Calculated properties

* HgCd(CO3)2 (P2): DFT (r2SCAN) conduction-band density of states effective mass 0.61 mₑ, lightest principal electron mass 0.44 mₑ, heaviest principal electron mass 1.23 mₑ, vertical energy gap from the conduction band edge to the next band up 3.00 eV, density of states effective mass of holes mdh 3.26 mₑ, hole effective mass in the lightest direction 1.54 mₑ
* NaMnP (P4/nmm): DFT (r2SCAN) conduction-band density of states effective mass 2.99 mₑ, lightest principal electron mass 1.31 mₑ, heaviest principal electron mass 1.93 mₑ, vertical energy gap from the conduction band edge to the next band up 0.00 eV, density of states effective mass of holes mdh 2.88 mₑ, hole effective mass in the lightest direction 0.55 mₑ
* NbSe2Br2 (P-1): r²SCAN+rVV10 conduction-band density of states effective mass 2.72 mₑ, lightest principal electron mass 0.60 mₑ, heaviest principal electron mass 5.27 mₑ, vertical energy gap from the conduction band edge to the next band up 0.79 eV, density of states effective mass of holes mdh 3.72 mₑ, hole effective mass in the lightest direction 1.05 mₑ
* rhombohedral Ac2GeI2 (R-3m): r²SCAN+rVV10 conduction-band density of states effective mass 2.46 mₑ, lightest principal electron mass 0.32 mₑ, vertical energy gap from the conduction band edge to the next band up 2.26 eV, density of states effective mass of holes mdh 4.56 mₑ, hole effective mass in the lightest direction 0.63 mₑ, hole effective mass in the heaviest direction 21.08 mₑ
* cubic Ga4As3P (P-43m): r²SCAN+rVV10 conduction-band density of states effective mass 0.08 mₑ, lightest principal electron mass 0.09 mₑ, heaviest principal electron mass 0.09 mₑ, vertical energy gap from the conduction band edge to the next band up 0.24 eV, density of states effective mass of holes mdh 1.25 mₑ, hole effective mass in the lightest direction 0.37 mₑ; vs experiment: GaP0.25As0.75 (alloy, F-43m): electron mass 0.15 m_e (5.7e+18 carriers per cm³, 300 K, n-type, reflectivity and Faraday rotation)
* orthorhombic NaTaS3 (Pnma): DFT (r2SCAN) conduction-band density of states effective mass 0.72 mₑ, lightest principal electron mass 0.15 mₑ, heaviest principal electron mass 0.24 mₑ, vertical energy gap from the conduction band edge to the next band up 0.04 eV, density of states effective mass of holes mdh 0.48 mₑ, hole effective mass in the lightest direction 0.42 mₑ
* tetragonal BiOBr: r²SCAN+rVV10 conduction-band density of states effective mass 0.46 mₑ, lightest principal electron mass 0.27 mₑ, heaviest principal electron mass 1.37 mₑ, vertical energy gap from the conduction band edge to the next band up 0.45 eV, density of states effective mass of holes mdh 3.36 mₑ, hole effective mass in the lightest direction 0.87 mₑ
* NaTaO3 (Imma): r²SCAN+rVV10 conduction-band density of states effective mass 1.648 mₑ, lightest principal electron mass 0.32 mₑ, heaviest principal electron mass 34.94 mₑ, vertical energy gap from the conduction band edge to the next band up 0.12 eV, density of states effective mass of holes mdh 4.237 mₑ, hole effective mass in the lightest direction 1.149 mₑ
* tetragonal Zr2RhIrBi2 (P-4m2): r²SCAN+rVV10 conduction-band density of states effective mass 0.32 mₑ, lightest principal electron mass 0.34 mₑ, heaviest principal electron mass 0.39 mₑ, vertical energy gap from the conduction band edge to the next band up 0.33 eV, density of states effective mass of holes mdh 1.68 mₑ, hole effective mass in the lightest direction 0.56 mₑ
* cubic Rb2NaTlI6 (Fm-3m): r²SCAN+rVV10 conduction-band density of states effective mass 0.17 mₑ, lightest principal electron mass 0.19 mₑ, heaviest principal electron mass 0.19 mₑ, vertical energy gap from the conduction band edge to the next band up 3.90 eV, density of states effective mass of holes mdh 5.30 mₑ, hole effective mass in the lightest direction 1.33 mₑ
* LiPbSeBr (P4/nmm): DFT (r2SCAN) conduction-band density of states effective mass 0.96 mₑ, lightest principal electron mass 0.17 mₑ, heaviest principal electron mass 2.05 mₑ, vertical energy gap from the conduction band edge to the next band up 0.03 eV, density of states effective mass of holes mdh 1.26 mₑ, hole effective mass in the lightest direction 0.15 mₑ
* Li2AgSb (F-43m): DFT (r2SCAN) conduction-band density of states effective mass 0.13 mₑ, lightest principal electron mass 0.15 mₑ, heaviest principal electron mass 0.15 mₑ, vertical energy gap from the conduction band edge to the next band up 1.71 eV, density of states effective mass of holes mdh 0.93 mₑ, hole effective mass in the lightest direction 0.21 mₑ
* triclinic Sb3AsO2S4 (P-1): r²SCAN+D4 conduction-band density of states effective mass 1.06 mₑ, minimum interband spacing to the next-higher band over near-edge electron states 0.67 eV, lightest principal electron mass 0.21 mₑ, heaviest principal electron mass 6.86 mₑ, vertical energy gap from the conduction band edge to the next band up 0.74 eV, density of states effective mass of holes mdh 2.21 mₑ
* LiBiOI2 (P4/nmm): DFT (r2SCAN) conduction-band density of states effective mass 0.53 mₑ, lightest principal electron mass 0.21 mₑ, heaviest principal electron mass 13.21 mₑ, vertical energy gap from the conduction band edge to the next band up 0.95 eV, density of states effective mass of holes mdh 4.19 mₑ, hole effective mass in the lightest direction 0.51 mₑ
* trigonal W2MoSe4S2 (P3m1): r²SCAN+D4 conduction-band density of states effective mass 1.08 mₑ, minimum interband spacing to the next-higher band over near-edge electron states 0.63 eV, lightest principal electron mass 0.29 mₑ, vertical energy gap from the conduction band edge to the next band up 0.69 eV, density of states effective mass of holes mdh 1.55 mₑ, smallest energy separation to the next band among states near the valence band maximum 0.17 eV
* hexagonal NaNbO2 (P63/mmc): DFT (r2SCAN) conduction-band density of states effective mass 4.48 mₑ, lightest principal electron mass 1.22 mₑ, heaviest principal electron mass 1.81 mₑ, vertical energy gap from the conduction band edge to the next band up 0.33 eV, density of states effective mass of holes mdh 0.76 mₑ, hole effective mass in the lightest direction 0.59 mₑ
* trigonal Ca2SnAsBr5 (P3m1): r²SCAN+rVV10 conduction-band density of states effective mass 0.37 mₑ, lightest principal electron mass 0.11 mₑ, vertical energy gap from the conduction band edge to the next band up 2.50 eV, density of states effective mass of holes mdh 1.67 mₑ, hole effective mass in the lightest direction 0.51 mₑ, separation ΔE between the top valence band and the next lower band at the hole band edge 0.00 eV
* rhombohedral Hg3In2Se6 (R3): r²SCAN+rVV10 conduction-band density of states effective mass 0.08 mₑ, lightest principal electron mass 0.09 mₑ, heaviest principal electron mass 0.09 mₑ, vertical energy gap from the conduction band edge to the next band up 1.46 eV, density of states effective mass of holes mdh 1.68 mₑ, hole effective mass in the lightest direction 0.96 mₑ
* monoclinic ZnIn2S4 (P21/m): r²SCAN+rVV10 conduction-band density of states effective mass 0.20 mₑ, lightest principal electron mass 0.19 mₑ, heaviest principal electron mass 0.22 mₑ, vertical energy gap from the conduction band edge to the next band up 0.56 eV, density of states effective mass of holes mdh 2.63 mₑ, hole effective mass in the lightest direction 0.39 mₑ
* monoclinic Li5TaO5 (C2/m): DFT (r2SCAN) conduction-band density of states effective mass 2.14 mₑ, lightest principal electron mass 0.56 mₑ, heaviest principal electron mass 6.04 mₑ, vertical energy gap from the conduction band edge to the next band up 0.34 eV, density of states effective mass of holes mdh 6.37 mₑ, hole effective mass in the lightest direction 1.36 mₑ
* orthorhombic SrHfS3 (Pnma): r²SCAN+rVV10 conduction-band density of states effective mass 0.65 mₑ, lightest principal electron mass 0.29 mₑ, heaviest principal electron mass 1.34 mₑ, vertical energy gap from the conduction band edge to the next band up 0.31 eV, density of states effective mass of holes mdh 0.65 mₑ, hole effective mass in the lightest direction 0.36 mₑ
* tetragonal LiYS2 (I41/amd): DFT (r2SCAN) conduction-band density of states effective mass 0.57 mₑ, lightest principal electron mass 0.33 mₑ, heaviest principal electron mass 1.11 mₑ, vertical energy gap from the conduction band edge to the next band up 1.11 eV, density of states effective mass of holes mdh 1.38 mₑ, hole effective mass in the lightest direction 0.91 mₑ
* orthorhombic SbSBr (Pmmn): r²SCAN+D4 conduction-band density of states effective mass 1.41 mₑ, minimum interband spacing to the next-higher band over near-edge electron states 0.00 eV, lightest principal electron mass 0.04 mₑ, heaviest principal electron mass 4.32 mₑ, vertical energy gap from the conduction band edge to the next band up 0.00 eV, density of states effective mass of holes mdh 1.39 mₑ
* hexagonal WMo3Te6Se2 (P-6m2): r²SCAN+D4 conduction-band density of states effective mass 0.94 mₑ, minimum interband spacing to the next-higher band over near-edge electron states 0.70 eV, lightest principal electron mass 0.31 mₑ, vertical energy gap from the conduction band edge to the next band up 0.78 eV, density of states effective mass of holes mdh 1.97 mₑ, smallest energy separation to the next band among states near the valence band maximum 0.06 eV